Calculated properties

r2SCAN meta-GGA gives Fe₃Ga in Immm (+1% [010] uniaxial strain) a calculated band gap of 0.00 eV. rev-vdW-DF2 predicts that 1T-PtS₂ (pressure: 4.5 GPa) has a calculated band gap of 0.00 eV. In the lab, PtS2 (P-3m1) at ambient pressure shows a band gap of 0.95 eV (layer-type structure). DFT (PBEsol) gives Cd4MgSe4Te in Imm2 a calculated band gap of 0.67 eV. DFT-LDA predicts that GeSe2 in P-3m1 has a calculated band gap of 0.00 eV. Measurements on GeSe2 (amorphous) find an optical gap of 2.2 eV (optical absorption).